* Ac2PH2Cl (P-3m1): r2SCAN meta-GGA electron density of states mass 0.42 m_e, effective density of conduction states at 300 K 6.8e+18 per cm³, distance to the next conduction band 0.88 eV, hole mass 0.59 m_e, hole density of states mass 1.0 m_e, effective density of valence states at 300 K 2.6e+19 per cm³
* C9H12O5 (P-1): r2SCAN+rVV10 electron density of states mass 10 m_e, effective density of conduction states at 300 K 8.1e+20 per cm³, distance to the next conduction band 0.11 eV, hole mass 13 m_e, hole density of states mass 8.9 m_e, effective density of valence states at 300 K 6.6e+20 per cm³
* HfNb(PO4)3 (R3c): r2SCAN meta-GGA electron density of states mass 7.5 m_e, effective density of conduction states at 300 K 5.2e+20 per cm³, distance to the next conduction band 0.00 eV, hole mass 6.2 m_e, hole density of states mass 14 m_e, effective density of valence states at 300 K 1.4e+21 per cm³
* C16H14CuN8 (P21/c): r2SCAN+rVV10 electron density of states mass 17 m_e, effective density of conduction states at 300 K 1.8e+21 per cm³, distance to the next conduction band of its spin 0.00 eV, distance to the conduction bottom of the other spin 0.76 eV, hole density of states mass 13 m_e, effective density of valence states at 300 K 1.2e+21 per cm³
* Mn3Fe2V(PO4)6 (P1): r2SCAN+U electron density of states mass 1.7 m_e, effective density of conduction states at 300 K 5.4e+19 per cm³, distance to the next conduction band of its spin 0.12 eV, distance to the conduction bottom of the other spin 1.29 eV, hole density of states mass 16 m_e, effective density of valence states at 300 K 1.6e+21 per cm³
* Li5TaO5 (C2/c): r2SCAN meta-GGA electron density of states mass 0.77 m_e, effective density of conduction states at 300 K 1.7e+19 per cm³, distance to the next conduction band 0.49 eV, hole mass 3.6 m_e, hole density of states mass 11 m_e, effective density of valence states at 300 K 9.3e+20 per cm³
* CaGeF6 (R-3): r2SCAN meta-GGA electron density of states mass 0.68 m_e, effective density of conduction states at 300 K 1.4e+19 per cm³, distance to the next conduction band 2.94 eV, hole mass 39 m_e, hole density of states mass 44 m_e, effective density of valence states at 300 K 7.4e+21 per cm³
* magnesium carbonate (P321): r2SCAN meta-GGA electron density of states mass 1.1 m_e, effective density of conduction states at 300 K 3e+19 per cm³, distance to the next conduction band 0.21 eV, hole mass 3.4 m_e, hole density of states mass 15 m_e, effective density of valence states at 300 K 1.5e+21 per cm³
* SrHClF2 (P21/m): r2SCAN meta-GGA electron density of states mass 0.48 m_e, effective density of conduction states at 300 K 8.4e+18 per cm³, distance to the next conduction band 0.55 eV, hole mass 2.0 m_e, hole density of states mass 7.7 m_e, effective density of valence states at 300 K 5.3e+20 per cm³
* MgFeSnF6 (C2): r2SCAN+U electron density of states mass 0.44 m_e, effective density of conduction states at 300 K 7.3e+18 per cm³, distance to the next conduction band of its spin 0.36 eV, distance to the conduction bottom of the other spin 0.10 eV, hole mass 29 m_e, hole density of states mass 9.0 m_e
* ZnV3O(PO4)3 (P21/m): r2SCAN+U electron density of states mass 14 m_e, effective density of conduction states at 300 K 1.4e+21 per cm³, distance to the next conduction band of its spin 0.00 eV, distance to the conduction bottom of the other spin 0.37 eV, hole mass 5.9 m_e, hole density of states mass 5.1 m_e
* Na2CuSnSe4 (I-4): r2SCAN+rVV10 electron density of states mass 2.4 m_e, effective density of conduction states at 300 K 9.2e+19 per cm³, distance to the next conduction band of its spin 1.76 eV, distance to the conduction bottom of the other spin 1.35 eV, hole mass 1.0 m_e, hole density of states mass 0.83 m_e
* Na3Fe2SnO6 (C2): r2SCAN+U electron density of states mass 15 m_e, effective density of conduction states at 300 K 1.4e+21 per cm³, distance to the next conduction band of its spin 0.04 eV, hole density of states mass 36 m_e, effective density of valence states at 300 K 5.5e+21 per cm³, distance to the next valence band of its spin 0.94 eV
* MnWO3F2 (Cmcm): r2SCAN+U electron density of states mass 6.8 m_e, effective density of conduction states at 300 K 4.5e+20 per cm³, distance to the next conduction band of its spin 0.00 eV, hole mass 6.1 m_e, hole density of states mass 6.6 m_e, effective density of valence states at 300 K 4.2e+20 per cm³
* Sr3Rh2O9 (R-3c): r2SCAN meta-GGA electron density of states mass 17 m_e, effective density of conduction states at 300 K 1.7e+21 per cm³, distance to the next conduction band of its spin 0.00 eV, hole mass 4.9 m_e, hole density of states mass 13 m_e, effective density of valence states at 300 K 1.2e+21 per cm³
* dicalcium germanate (P21/c): r2SCAN meta-GGA electron density of states mass 0.45 m_e, effective density of conduction states at 300 K 7.6e+18 per cm³, distance to the next conduction band 1.33 eV, hole mass 5.5 m_e, hole density of states mass 9.7 m_e, effective density of valence states at 300 K 7.6e+20 per cm³
* Na3Rh2PuS6 (C2/m): r2SCAN meta-GGA electron density of states mass 2.1 m_e, effective density of conduction states at 300 K 7.4e+19 per cm³, distance to the next conduction band of its spin 0.15 eV, hole mass 4.2 m_e, hole density of states mass 5.6 m_e, effective density of valence states at 300 K 3.3e+20 per cm³
* Gd3MoO7 (P212121): r2SCAN+U electron density of states mass 7.5 m_e, effective density of conduction states at 300 K 5.2e+20 per cm³, distance to the next conduction band of its spin 0.00 eV, hole mass 5.3 m_e, hole density of states mass 7.6 m_e, effective density of valence states at 300 K 5.3e+20 per cm³
* Cu3VTe2S2 (Cmm2): r2SCAN meta-GGA electron density of states mass 2.2 m_e, effective density of conduction states at 300 K 8.1e+19 per cm³, distance to the next conduction band 0.09 eV, hole mass 0.53 m_e, hole density of states mass 0.55 m_e, effective density of valence states at 300 K 1e+19 per cm³
* LiCu3ZrS4 (P-43m): r2SCAN meta-GGA electron density of states mass 2.1 m_e, effective density of conduction states at 300 K 7.5e+19 per cm³, distance to the next conduction band 0.21 eV, hole mass 1.4 m_e, hole density of states mass 5.1 m_e, effective density of valence states at 300 K 2.8e+20 per cm³
* RbK2MgBr5 (Immm): r2SCAN+rVV10 electron density of states mass 0.37 m_e, effective density of conduction states at 300 K 5.6e+18 per cm³, distance to the next conduction band 1.30 eV, hole mass 1.7 m_e, hole density of states mass 6.7 m_e, effective density of valence states at 300 K 4.3e+20 per cm³
* C7H9NO (P21/c): r2SCAN+rVV10 electron density of states mass 2.7 m_e, effective density of conduction states at 300 K 1.1e+20 per cm³, distance to the next conduction band 0.00 eV, hole mass 2.6 m_e, hole density of states mass 2.5 m_e, effective density of valence states at 300 K 9.9e+19 per cm³
* K3Pu2TiS6 (C2/m): r2SCAN meta-GGA electron density of states mass 1.3 m_e, effective density of conduction states at 300 K 3.7e+19 per cm³, distance to the next conduction band of its spin 0.14 eV, distance to the conduction bottom of the other spin 0.57 eV, hole mass 7.5 m_e, hole density of states mass 7.1 m_e
* Na3GdI3Br3 (R3): r2SCAN+rVV10 electron density of states mass 31 m_e, effective density of conduction states at 300 K 4.4e+21 per cm³, distance to the next conduction band of its spin 0.03 eV, distance to the conduction bottom of the other spin 1.03 eV, hole mass 2.2 m_e, hole density of states mass 3.1 m_e
* C14H12Br4 (P-1): r2SCAN+rVV10 electron density of states mass 1.2 m_e, effective density of conduction states at 300 K 3.2e+19 per cm³, distance to the next conduction band 0.54 eV, hole mass 2.1 m_e, hole density of states mass 2.9 m_e, effective density of valence states at 300 K 1.3e+20 per cm³
* AlOF (P41212): r2SCAN meta-GGA electron density of states mass 0.46 m_e, effective density of conduction states at 300 K 7.7e+18 per cm³, distance to the next conduction band 4.14 eV, hole mass 2.6 m_e, hole density of states mass 2.9 m_e, effective density of valence states at 300 K 1.3e+20 per cm³
* calcium metavanadate (Pmn21): r2SCAN meta-GGA electron density of states mass 3.3 m_e, effective density of conduction states at 300 K 1.5e+20 per cm³, distance to the next conduction band 0.25 eV, hole mass 7.0 m_e, hole density of states mass 6.9 m_e, effective density of valence states at 300 K 4.5e+20 per cm³
* YScSe3 (C2): r2SCAN+rVV10 electron density of states mass 0.58 m_e, effective density of conduction states at 300 K 1.1e+19 per cm³, distance to the next conduction band 1.04 eV, hole mass 0.46 m_e, hole density of states mass 0.51 m_e, effective density of valence states at 300 K 9e+18 per cm³
* MgCdS2 (Pmn21): r2SCAN meta-GGA electron density of states mass 0.24 m_e, effective density of conduction states at 300 K 2.9e+18 per cm³, distance to the next conduction band 1.49 eV, hole mass 0.95 m_e, hole density of states mass 2.6 m_e, effective density of valence states at 300 K 1.1e+20 per cm³
* K2CaThO4 (P2/m): r2SCAN meta-GGA electron density of states mass 0.73 m_e, effective density of conduction states at 300 K 1.6e+19 per cm³, distance to the next conduction band 0.16 eV, hole mass 2.4 m_e, hole density of states mass 3.0 m_e, effective density of valence states at 300 K 1.3e+20 per cm³
* LiGeSbSe3 (P3m1): r2SCAN meta-GGA electron density of states mass 0.48 m_e, effective density of conduction states at 300 K 8.3e+18 per cm³, distance to the next conduction band 0.57 eV, hole mass 0.61 m_e, hole density of states mass 1.5 m_e, effective density of valence states at 300 K 4.4e+19 per cm³
* RbMgPuSe3 (Cmcm): r2SCAN+rVV10 electron density of states mass 15 m_e, effective density of conduction states at 300 K 1.4e+21 per cm³, distance to the next conduction band of its spin 0.10 eV, hole density of states mass 27 m_e, effective density of valence states at 300 K 3.5e+21 per cm³, distance to the next valence band of its spin 0.00 eV